Ni1 Zr3 (P4/mmm) by HSE -> formation energy -0.2 eV/atom
C2 Si1 Zr1 (P63mc) by GGA-PBEsol -> elastic stiffness c13 125.2 GPa, elastic stiffness c33 252.2 GPa, elastic stiffness c44 17.59 GPa, VRH Poisson's ratio 0.377, longitudinal acoustic velocity (polycrystalline average) 7.060 km/s, transverse elastic wave velocity in the polycrystal 3.136 km/s